Relaxed structures from a DFT study of interstitial O near the interface of amorphous Al2O3 on amorphous InGa3Zn2O8

They can include metastable forms and reference structures, such as a clean host or a free molecule. Learned potentials proposed many of the starting structures, and made any amorphous part.

A periodic cell (Al52Ga30In10O159Zn20, charge -2), relaxed in HSE06:
271
Lattice="11 0 0 0 11 0 0 0 25.3497" pbc="T T T"
Ga 8.377 3.947 0.231
O 7.891 9.346 0.226
O 0.294 9.908 0.292
In 2.527 3.905 0.405
Zn 7.575 0.289 0.689
Zn 3.594 0.68 0.675
O 5.638 7.192 0.73
Ga 5.548 5.232 0.937
Ga 9.605 9.068 0.94
Ga 3.454 7.345 0.978
O 3.696 5.476 1.1
O 8.965 5.502 1.129
O 5.813 3.163 1.205
In 10.991 6.196 1.211
O 1.529 7.723 1.16
O 8.984 2.861 1.599
O 0.353 1.006 1.743
O 2.995 2.309 1.661
Zn 10.933 2.891 1.673
O 3.31 10.126 1.755
Zn 1.47 9.688 1.897
O 9.018 10.527 2.144
O 6.318 0.314 2.163
O 0.78 4.502 2.305
O 9.912 7.781 2.338
Ga 6.074 2.05 2.611
O 3.96 7.831 2.739
O 6.012 5.495 2.764
Zn 8.335 6.362 2.803
O 7.291 7.984 3.082
Ga 10.322 0.37 3.152
Zn 8.705 3.565 3.341
Ga 5.647 7.28 3.267
Ga 2.865 2.01 3.445
Ga 3.891 9.877 3.471
In 7.344 9.994 3.478
O 0.418 9.836 3.598
O 4.697 2.485 3.862
Zn 4.857 4.519 3.921
O 1.052 6.775 3.863
O 7.3 2.324 3.966
Ga 1.331 4.862 4.032
Ga 10.765 8.075 3.968
O 2.875 0.351 4.127
O 10.011 1.838 4.262
O 8.686 5.166 4.314
Zn 2.901 7.16 4.357
O 5.481 9.8 4.374
O 1.797 2.986 4.513
O 3.175 5.211 4.631
O 8.701 10.624 4.963
O 5.181 7.237 5.098
O 3.072 8.943 5.051
Zn 1.663 10.296 5.149
Ga 8.336 1.446 5.284
Ga 5.538 2.357 5.589
O 5.944 4.182 5.606
O 10.066 7.987 5.628
O 0.565 4.742 5.741
Zn 10.733 2.961 5.809
Ga 4.79 8.893 5.992
O 6.717 1.115 6.242
In 7.825 4.915 6.257
Zn 4.861 5.87 6.352
O 8.837 2.798 6.516
In 2.499 3.86 6.461
Zn 10.797 6.321 6.605
O 4.068 2.394 6.712
In 9.104 9.474 6.745
O 0.634 10.244 6.714
O 4.689 10.448 7.046
O 7.071 9.008 7.135
O 1.017 2.575 7.335
O 9.233 5.7 7.45
O 1.373 7.056 7.481
O 6.347 5.982 7.579
Ga 6.487 10.722 7.632
Zn 1.45 0.669 7.722
O 3.685 5.08 7.662
O 4.289 8.035 7.766
Ga 0.89 8.74 7.845
O 8.586 0.075 8.168
Ga 4.436 1.833 8.424
In 8.066 2.159 8.513
O 10.148 8.839 8.544
Zn 2.963 6.712 8.65
Ga 3.92 9.765 8.669
O 3.118 0.657 8.839
O 6.117 1.18 8.81
In 6.218 7.716 8.792
O 7.108 3.95 8.902
Ga 5.427 4.751 8.857
O 2.117 9.374 9
Ga 0.325 2.826 9.096
O 0.143 0.962 9.217
Zn 8.764 5.171 9.238
O 9.615 3.298 9.493
O 5.664 9.698 9.518
O 4.441 3.25 9.595
O 1.62 3.948 9.775
O 4.909 6.212 9.887
Ga 9.703 10.925 9.948
O 7.822 7.016 9.957
Ga 9.469 7.847 9.968
O 10.258 6.259 10.273
Zn 1.872 10.941 10.337
Zn 6.362 0.236 10.628
O 8.296 1.065 10.595
O 2.404 6.881 10.694
Ga 3.051 3.275 10.79
O 9.295 9.345 11.046
In 0.865 5.42 11.159
O 3.22 9.79 11.286
O 0.253 10.865 11.43
O 2.427 1.701 11.498
In 9.11 2.7 11.672
Ga 4.265 6.362 11.656
O 10.936 3.645 11.935
Zn 7.646 6.236 11.859
Ga 2.352 8.355 11.905
O 3.482 4.623 11.992
O 5.326 0.97 12.088
O 7.959 4.359 12.171
O 5.902 7.052 12.256
Zn 3.627 0.191 12.524
Ga 10.413 9.684 12.559
Ga 0.979 1.381 12.724
O 0.724 8.332 12.862
O 10.149 1.425 13.047
O 3.435 7.413 13.074
O 0.777 5.599 13.257
Ga 6.067 1.82 13.483
O 8.263 7.23 13.501
Ga 6.636 8.142 13.599
O 1.948 10.995 13.56
O 5.793 3.601 13.745
Al 0.107 4.02 13.7
O 7.87 2.124 13.773
Zn 3.951 4.13 13.768
Al 7.675 3.986 13.892
O 6.54 9.944 13.854
O 1.31 2.739 13.964
Al 0.757 7.06 14.159
O 9.718 10.095 14.207
O 9.501 4.133 14.497
Ga 9.342 1.057 14.664
Al 3.683 7.481 14.891
O 7.292 5.335 15.012
O 4.086 5.666 15.069
O 10.352 7.306 15.124
O 5.69 7.544 15.148
O 3.341 9.288 15.15
O 5.452 1.298 15.197
Al 8.716 6.523 15.221
Al 1.984 10.455 15.214
O 2.019 6.832 15.321
Al 6.454 10.798 15.359
O 3.213 3.405 15.537
Al 9.905 8.971 15.585
Al 1.431 2.518 15.768
Al 5.71 5.756 15.77
O 8.067 0.34 15.949
O 10.511 1.982 15.93
O 0.773 4.292 15.859
Al 2.439 5.133 15.873
O 8.292 8.224 16.01
O 0.557 9.674 16.045
O 2.225 0.958 16.072
Al 4.74 2.702 16.198
Al 9.883 3.721 16.325
O 5.715 4.119 16.649
O 5.731 9.76 16.567
Al 6.659 8.197 16.732
O 9.055 5.313 16.819
Al 4.054 9.33 16.788
O 8.145 2.939 16.876
O 4.013 7.615 17.029
Al 7.401 4.535 17.215
O 6.634 6.406 17.239
Al 8.028 1.293 17.465
O 2.57 5.296 17.618
O 2.856 10.186 17.636
O 4.309 1.909 17.679
O 1.576 2.598 17.784
Al 1.061 9.622 17.798
Al 2.679 1.026 17.919
O 10.375 3.55 18.194
Al 2.853 6.962 18.159
O 6.602 0.667 18.323
O 1.429 7.965 18.253
Al 1.226 4.346 18.387
O 10.304 9.165 18.365
O 9.403 0.895 18.513
Al 10.972 1.865 18.508
O 6.952 8.566 18.465
O 0.94 0.256 18.591
O 0.204 5.765 18.719
Al 9.519 5.1 18.945
Al 7.325 6.844 18.915
O 7.593 4.799 19.016
Al 10.786 7.49 19.023
O 9.054 6.881 19.146
Al 5.177 1.573 19.206
Al 6.457 10.094 19.348
Al 9.521 10.341 19.41
O 4.802 9.373 19.64
O 3.428 0.937 19.695
O 3.536 6.801 19.767
O 6.028 2.928 20.13
O 1.989 4.242 20.088
O 6.053 6.459 20.103
O 0.54 1.946 20.242
O 8.009 10.127 20.247
Al 1.057 0.201 20.477
Al 6.257 4.713 20.474
O 5.77 0.488 20.616
Al 4.986 7.843 20.616
O 2.151 9.76 20.612
O 9.835 4.708 20.688
O 0.232 7.54 20.746
Al 3.837 10.473 20.672
Al 3.026 5.505 20.823
O 10.48 10.453 20.847
Al 1.402 3.036 21.253
O 4.457 4.625 21.403
Al 6.64 1.833 21.464
Al 0.108 5.838 21.513
Al 1.791 8.165 21.542
O 6.306 8.598 21.634
O 1.872 6.259 21.915
O 3.667 8.205 21.872
Al 7.68 9.572 21.891
O 8.32 2.345 21.973
O 7.263 4.879 22.021
Al 8.945 4.205 22.144
O 1.106 0.455 22.283
O 2.785 2.469 22.272
O 0.494 3.981 22.391
O 3.997 10.925 22.487
Al 10.713 10.219 22.612
Al 4.232 3.41 22.663
O 9.177 9.069 22.721
O 5.71 2.456 22.847
O 9.879 6.033 22.791
O 7.186 0.098 22.853
Al 2.581 0.841 23.048
O 0.908 8.873 23.054
Al 6.654 5.775 23.429
Al 8.514 1.359 23.455
O 5.09 6.415 23.458
Al 9.337 7.486 23.54
Al 4.309 7.939 23.464
Al 5.464 10.812 23.514
O 10.023 0.49 23.891
O 9.316 3.765 23.942
O 7.665 7.114 24.025
Al 0.083 3.98 24.058
O 5.474 9.159 24.156
O 4.125 3.498 24.426
O 2.983 8.051 24.629
O 2.155 0.567 24.7
Al 5.772 2.584 24.771
O 6.704 4.592 24.827
Al 1.146 8.418 24.78
O 5.161 0.867 24.889
O 7.583 1.894 24.865
O 0.981 5.161 24.988
O 10.355 7.721 24.983
O 0.562 2.611 25.074
Al 6.666 8.19 25.057
Al 0.449 0.767 25.235

A periodic cell (Al52Ga30In10O159Zn20, charge +2, net moment 2 μB), relaxed in HSE06:
271
Lattice="11 0 0 0 11 0 0 0 25.3497" pbc="T T T"
Ga 8.373 3.94 0.209
O 7.878 9.376 0.214
O 0.276 9.922 0.29
In 2.508 3.915 0.447
Zn 7.579 0.325 0.727
Zn 3.574 0.689 0.695
O 5.583 7.191 0.666
Ga 5.528 5.235 0.947
Ga 9.588 9.095 0.94
Ga 3.446 7.347 0.989
O 3.677 5.478 1.141
O 8.978 5.494 1.099
O 5.779 3.19 1.199
In 10.999 6.202 1.234
O 1.524 7.74 1.182
O 8.974 2.854 1.577
O 2.965 2.304 1.675
Zn 10.919 2.885 1.68
O 3.296 10.105 1.732
O 0.345 1.004 1.758
Zn 1.446 9.725 1.903
O 8.991 10.554 2.132
O 6.285 0.347 2.18
O 0.789 4.481 2.303
O 9.884 7.799 2.322
Ga 6.045 2.088 2.604
Zn 8.313 6.412 2.728
O 6.01 5.522 2.764
O 3.956 7.824 2.752
O 7.257 8.011 3.034
Ga 10.29 0.382 3.157
Zn 8.676 3.655 3.266
Ga 5.637 7.292 3.318
Ga 3.874 9.869 3.443
Ga 2.834 2.007 3.457
In 7.301 10.009 3.461
O 0.384 9.843 3.598
O 4.66 2.537 3.841
O 7.282 2.43 3.933
Zn 4.798 4.572 3.881
O 0.97 6.732 3.851
Ga 10.731 8.078 3.947
Ga 1.289 4.827 4.048
O 2.882 0.341 4.127
O 10.013 1.862 4.268
O 8.713 5.241 4.255
Zn 2.82 7.136 4.276
O 5.443 9.749 4.377
O 1.771 2.964 4.557
O 3.13 5.215 4.646
O 8.67 10.673 4.912
O 2.991 8.899 5.017
O 5.195 7.209 5.143
Zn 1.63 10.303 5.115
Ga 8.33 1.515 5.206
Ga 5.515 2.443 5.528
O 5.925 4.252 5.59
O 10.079 8.028 5.63
Zn 10.72 2.949 5.835
O 0.559 4.725 5.79
Ga 4.654 8.833 5.946
O 6.671 1.141 6.096
In 7.83 4.984 6.149
Zn 4.842 5.843 6.395
O 8.771 2.874 6.476
In 2.482 3.878 6.472
Zn 10.791 6.348 6.572
O 4.074 2.436 6.701
In 9.149 9.56 6.672
O 0.656 10.287 6.727
O 4.593 10.404 6.985
O 7.143 9.15 7.213
O 1.01 2.522 7.407
O 9.207 5.741 7.397
Ga 6.364 10.8 7.36
O 1.319 7.088 7.527
O 6.358 5.972 7.621
Zn 1.553 0.659 7.697
O 3.65 5.09 7.723
O 4.284 8.008 7.771
Ga 0.882 8.786 7.85
O 8.882 0.277 7.983
Ga 4.476 1.888 8.395
In 8.079 2.215 8.451
O 10.123 8.935 8.54
Zn 2.914 6.72 8.615
O 6.159 1.152 8.673
In 6.255 7.792 8.735
Ga 3.925 9.74 8.655
O 3.183 0.695 8.826
Ga 5.527 4.795 8.913
O 2.129 9.399 9.011
O 7.21 3.989 9.1
Ga 0.43 2.727 9.174
Zn 8.913 5.114 9.155
O 9.719 3.205 9.507
O 0.344 0.839 9.551
O 4.544 3.272 9.599
O 5.545 9.663 9.621
Ga 9.679 10.882 9.646
O 1.654 3.911 9.895
O 7.859 7.243 9.95
O 5.056 6.229 9.995
Ga 9.574 7.885 10.003
O 10.299 6.229 10.159
Zn 1.997 0.037 10.311
Zn 6.347 0.239 10.527
O 8.288 0.97 10.475
Ga 3.181 3.324 10.809
O 2.403 6.857 10.775
O 9.838 9.496 10.975
In 0.808 5.365 11.179
O 3.078 9.863 11.367
O 2.567 1.736 11.513
Zn 7.441 6.05 11.475
In 9.17 2.535 11.595
Ga 4.261 6.386 11.675
Ga 2.321 8.358 11.953
O 5.421 1.046 12.061
O 10.95 3.469 12.098
O 8.138 4.356 12.085
O 3.601 4.621 12.061
O 10.562 0.755 12.384
O 5.974 6.932 12.388
O 8.884 7.211 12.536
Zn 3.76 0.203 12.561
Ga 1.171 1.556 12.736
Ga 10.427 9.913 12.69
O 0.723 8.487 12.987
O 3.536 7.515 13.077
O 8.386 8.259 13.118
O 0.639 5.649 13.242
Ga 6.289 1.815 13.44
Ga 6.423 8.281 13.532
O 2.019 0.067 13.551
O 8.175 1.937 13.577
O 6.101 3.623 13.75
Al 0.11 4.062 13.83
Zn 4.233 4.173 13.786
Al 7.846 4.191 13.809
O 6.387 10.058 13.86
O 1.273 2.744 14.065
Al 0.689 7.105 14.178
O 9.736 10.216 14.391
O 9.491 4.037 14.591
Ga 9.287 1 14.816
O 7.486 5.683 14.786
Al 3.691 7.505 14.916
O 5.516 1.401 15.144
O 4.196 5.713 15.056
O 2.029 6.791 15.246
O 10.279 7.313 15.183
O 5.753 7.638 15.169
O 3.366 9.307 15.174
Al 2.024 10.479 15.192
Al 6.369 10.852 15.405
O 3.287 3.442 15.496
Al 5.87 5.833 15.675
Al 9.951 9.025 15.723
Al 1.482 2.518 15.828
O 0.781 4.291 15.849
Al 2.497 5.126 15.837
Al 8.757 6.533 15.758
O 10.498 1.929 15.925
O 7.975 0.352 16.023
O 2.28 0.963 16.084
O 8.325 8.286 16.114
O 0.632 9.658 16.056
Al 4.795 2.738 16.19
Al 9.86 3.622 16.393
O 5.839 4.17 16.522
O 5.716 9.798 16.621
Al 6.661 8.264 16.788
Al 4.054 9.336 16.829
O 9.051 5.224 16.94
O 8.147 2.89 16.98
O 4.018 7.608 16.993
O 6.782 6.419 17.192
Al 7.378 4.442 17.379
Al 7.989 1.244 17.571
O 2.565 5.293 17.589
O 4.352 1.961 17.669
O 2.867 10.192 17.673
O 1.585 2.59 17.771
Al 1.11 9.629 17.812
Al 2.716 1.032 17.93
Al 2.871 6.952 18.133
O 10.393 3.518 18.222
O 1.431 7.942 18.242
O 10.299 9.135 18.304
O 6.575 0.635 18.403
Al 1.245 4.328 18.386
O 9.424 0.863 18.524
O 6.945 8.547 18.523
O 0.945 0.248 18.61
Al 10.984 1.835 18.558
O 0.207 5.732 18.779
Al 9.526 5.048 19.037
Al 7.332 6.843 18.979
Al 10.801 7.459 18.952
O 7.594 4.79 19.101
Al 5.174 1.572 19.221
O 9.082 6.859 19.17
Al 9.54 10.312 19.415
Al 6.437 10.047 19.475
O 4.746 9.367 19.609
O 3.431 0.972 19.674
O 3.557 6.792 19.724
O 1.999 4.212 20.067
O 6.027 6.434 20.105
O 6.016 2.909 20.154
O 0.536 1.94 20.271
O 8.041 10.18 20.273
Al 1.069 0.195 20.501
Al 6.182 4.697 20.549
Al 4.965 7.844 20.598
O 2.193 9.789 20.621
O 5.702 0.456 20.653
Al 3.026 5.495 20.742
Al 3.884 10.528 20.679
O 9.806 4.625 20.759
O 0.26 7.541 20.759
O 10.539 10.342 20.83
Al 1.435 3.018 21.268
O 4.407 4.615 21.397
Al 6.596 1.787 21.506
O 6.328 8.665 21.479
Al 0.052 5.694 21.614
Al 1.864 8.299 21.615
O 1.767 6.365 21.711
O 3.676 8.166 21.889
Al 7.689 9.594 21.911
O 8.283 2.301 21.969
O 7.219 4.863 22.045
Al 8.822 4.084 22.15
O 1.087 0.464 22.292
O 2.794 2.442 22.273
O 0.62 4.063 22.411
O 3.974 10.91 22.505
Al 10.702 10.235 22.639
Al 4.207 3.415 22.694
O 9.18 9.076 22.724
O 9.879 6.08 22.82
O 7.151 0.109 22.851
O 5.685 2.468 22.861
Al 2.567 0.831 23.075
O 0.915 8.893 23.064
O 5.07 6.382 23.381
Al 8.489 1.342 23.48
Al 6.644 5.781 23.461
Al 4.305 7.904 23.498
Al 5.433 10.812 23.544
Al 9.318 7.507 23.582
O 10.003 0.49 23.885
O 9.322 3.743 23.894
O 7.637 7.142 24.019
Al 0.085 3.985 24.07
O 5.481 9.139 24.108
O 4.098 3.515 24.443
O 2.956 8.018 24.619
O 2.137 0.56 24.716
Al 5.742 2.591 24.786
O 6.705 4.602 24.834
Al 1.132 8.427 24.812
O 5.138 0.873 24.904
O 7.56 1.911 24.868
O 0.974 5.174 24.991
O 10.352 7.741 24.997
O 0.543 2.61 25.068
Al 6.658 8.214 25.075
Al 0.439 0.775 25.255

A periodic cell (Al52Ga30In10O158Zn20), relaxed in r2SCAN:
270
Lattice="11 0 0 0 11 0 0 0 25.3497" pbc="T T T"
O 7.83 9.363 0.171
Ga 8.291 3.945 0.282
O 0.257 9.92 0.279
In 2.477 3.91 0.436
Zn 7.537 0.303 0.62
O 5.526 7.213 0.616
Zn 3.572 0.691 0.684
Ga 5.501 5.251 0.913
Ga 9.553 9.099 0.903
Ga 3.424 7.368 0.956
O 3.649 5.484 1.134
O 8.934 5.528 1.052
O 5.801 3.213 1.178
In 10.976 6.217 1.234
O 1.506 7.753 1.157
O 8.969 2.869 1.616
O 2.946 2.291 1.66
O 3.258 10.124 1.732
O 0.32 0.981 1.822
Zn 10.915 2.863 1.753
Zn 1.403 9.747 1.909
O 8.985 10.579 2.037
O 6.268 0.369 2.113
O 0.78 4.488 2.303
O 9.873 7.811 2.309
Ga 6.11 2.111 2.59
O 6.017 5.559 2.72
Zn 8.282 6.388 2.714
O 3.932 7.837 2.739
O 7.263 8.027 2.964
Ga 10.207 0.348 3.238
Ga 5.636 7.337 3.284
Ga 2.836 2.001 3.445
Zn 8.752 3.592 3.378
Ga 3.845 9.886 3.441
In 7.305 10.045 3.39
O 0.403 9.84 3.634
O 4.659 2.562 3.781
Zn 4.799 4.587 3.817
O 0.991 6.754 3.821
O 7.316 2.416 3.947
Ga 10.728 8.081 3.934
Ga 1.305 4.853 4.041
O 2.866 0.348 4.173
O 8.766 5.268 4.24
O 10.009 1.912 4.326
Zn 2.828 7.169 4.28
O 5.449 9.739 4.305
O 1.794 3 4.536
O 3.159 5.254 4.64
O 8.814 10.652 4.724
O 5.257 7.239 5.122
O 3.023 8.911 5.067
Zn 1.631 10.287 5.19
Ga 8.361 1.446 5.377
Ga 5.55 2.463 5.453
O 5.932 4.282 5.511
O 10.118 8.024 5.638
Zn 10.713 3.023 5.848
O 0.593 4.787 5.795
O 6.573 1.04 5.879
Ga 4.742 8.87 5.926
In 7.857 5.024 6.148
Zn 4.867 5.84 6.322
O 8.75 3.017 6.467
In 2.533 3.865 6.457
Zn 10.809 6.381 6.59
In 9.299 9.62 6.649
O 4.141 2.451 6.688
O 0.646 10.263 6.82
O 4.78 10.386 7.012
O 7.292 9.09 7.154
O 8.611 0.484 7.323
Ga 6.615 10.831 7.313
O 1.046 2.589 7.36
O 9.207 5.86 7.422
O 6.377 5.928 7.564
O 3.694 5.126 7.708
O 1.234 7.155 7.656
Zn 1.524 0.705 7.793
O 4.383 7.982 7.762
Ga 0.89 8.861 8.091
Ga 4.552 1.816 8.361
In 8.212 2.239 8.482
Zn 2.94 6.794 8.457
In 6.393 7.771 8.633
O 6.266 1.157 8.656
Ga 4.083 9.73 8.662
O 3.244 0.636 8.809
Ga 5.516 4.708 8.829
O 10.151 9.198 8.858
Ga 0.444 2.856 9.142
O 7.217 3.976 9.107
O 2.317 9.307 9.094
Zn 8.931 5.243 9.193
O 0.296 1.015 9.352
O 9.742 3.387 9.493
O 4.516 3.216 9.562
O 5.731 9.622 9.591
O 1.703 4.004 9.852
O 7.894 7.085 9.918
O 5.261 6.063 10.057
Ga 9.494 7.94 10.219
Ga 10.107 10.767 10.16
O 10.391 6.372 10.252
O 8.545 0.933 10.363
Zn 6.49 0.206 10.495
Zn 2.276 10.952 10.454
Ga 3.152 3.253 10.791
O 2.533 6.931 10.955
In 0.889 5.421 11.232
Zn 7.089 5.856 11.243
O 0.619 10.316 11.265
O 9.273 9.339 11.392
O 3.518 9.737 11.441
O 2.515 1.692 11.494
In 9.19 2.624 11.586
Ga 4.221 6.311 11.601
O 5.516 1.087 11.955
O 10.92 3.624 12.042
O 8.088 4.443 12.038
O 3.543 4.581 12.044
Ga 2.411 8.486 12.115
O 5.877 6.89 12.365
Ga 10.55 9.816 12.72
Ga 1.252 1.308 12.809
Zn 4.127 10.931 12.806
O 10.393 0.939 12.868
O 0.829 8.373 13.125
O 0.835 5.594 13.331
O 3.672 7.696 13.349
Ga 6.216 1.944 13.375
O 8.077 2.096 13.523
Ga 5.532 8.265 13.488
O 2.209 10.91 13.617
O 6 3.732 13.693
Al 0.15 4.018 13.801
Zn 4.097 4.172 13.805
Al 7.827 4.177 13.768
O 5.851 10.033 13.775
O 1.3 2.67 13.999
Al 0.734 7.028 14.287
O 9.645 10.025 14.335
O 9.502 4.057 14.533
Ga 9.358 0.951 14.574
O 7.453 5.649 14.761
O 5.418 1.412 15.061
O 4.125 5.686 15.133
O 10.231 7.236 15.133
O 5.688 7.588 15.234
Al 3.639 7.506 15.258
Al 2.098 10.405 15.318
Al 6.219 10.827 15.339
O 3.237 3.402 15.496
O 1.986 6.778 15.457
O 3.418 9.275 15.463
Al 5.843 5.77 15.651
Al 8.719 6.478 15.739
Al 9.933 8.955 15.719
O 7.887 0.341 15.804
Al 1.405 2.467 15.789
O 0.756 4.236 15.805
O 10.47 1.892 15.854
Al 2.456 5.058 15.889
O 2.241 0.958 16.096
O 8.312 8.229 16.113
O 0.601 9.621 16.061
Al 4.732 2.699 16.185
Al 9.805 3.568 16.337
O 5.797 4.11 16.504
O 5.713 9.769 16.63
Al 6.657 8.229 16.755
O 8.101 2.838 16.89
O 9 5.164 16.913
O 6.75 6.358 17.172
O 3.999 7.547 17.17
Al 4.116 9.307 17.267
Al 7.934 1.166 17.418
Al 7.338 4.373 17.361
O 2.554 5.194 17.639
O 4.307 1.924 17.673
O 2.76 10.225 17.717
O 1.523 2.572 17.783
Al 1.036 9.605 17.839
Al 2.642 1.047 17.95
O 10.321 3.48 18.19
Al 2.759 6.859 18.197
O 6.545 0.6 18.34
O 1.393 7.935 18.279
O 10.241 9.106 18.3
O 9.355 0.826 18.418
Al 1.187 4.294 18.422
Al 10.898 1.814 18.542
O 6.901 8.495 18.501
O 0.836 0.236 18.613
O 0.156 5.73 18.617
Al 7.275 6.787 18.946
Al 9.501 5.041 18.963
Al 10.746 7.44 19.025
O 7.547 4.72 19.085
O 9.011 6.821 19.121
Al 5.158 1.521 19.213
O 4.622 9.328 19.358
Al 9.503 10.318 19.378
Al 6.399 9.97 19.489
O 3.343 0.964 19.692
O 3.445 6.741 19.795
O 1.896 4.246 20.131
O 5.955 6.377 20.063
O 6.017 2.814 20.179
O 8.009 10.227 20.236
O 0.458 1.942 20.258
Al 1.009 0.193 20.488
Al 6.166 4.62 20.52
Al 4.876 7.796 20.483
O 5.608 0.358 20.584
O 2.095 9.755 20.587
Al 3.795 10.466 20.642
O 9.85 4.698 20.686
O 0.197 7.469 20.745
O 10.456 10.394 20.828
Al 2.973 5.468 20.891
O 6.263 8.748 21.221
Al 1.333 3.008 21.288
O 4.407 4.549 21.382
Al 6.629 1.66 21.545
Al 1.737 8.181 21.539
Al 0.1 5.802 21.593
O 3.654 8.267 21.792
Al 7.625 9.634 21.863
O 8.306 2.366 21.952
O 7.221 4.879 22.005
O 1.858 6.275 21.99
Al 8.892 4.217 22.101
O 1.031 0.471 22.284
O 2.719 2.456 22.291
O 0.466 3.992 22.43
O 3.903 10.921 22.481
Al 10.638 10.246 22.621
O 7.012 0.124 22.727
Al 4.182 3.363 22.674
O 9.099 9.085 22.716
O 9.798 5.974 22.827
O 5.663 2.429 22.852
O 0.846 8.887 23.035
Al 2.507 0.829 23.066
O 5.026 6.414 23.29
Al 6.592 5.782 23.396
Al 4.232 7.928 23.408
Al 9.279 7.486 23.534
Al 5.379 10.829 23.49
Al 8.733 1.762 23.573
O 10.011 0.564 23.931
O 9.288 3.602 23.927
O 7.585 7.146 23.951
O 5.457 9.133 24.002
Al 0.057 3.981 24.102
O 4.085 3.505 24.435
O 2.93 8.055 24.584
O 2.113 0.568 24.724
Al 5.722 2.575 24.762
O 6.674 4.633 24.795
Al 1.102 8.435 24.771
O 5.128 0.851 24.9
O 7.535 1.945 24.867
O 0.938 5.197 24.987
O 10.308 7.734 24.962
Al 6.608 8.218 25.007
O 0.539 2.625 25.129
Al 0.421 0.774 25.296
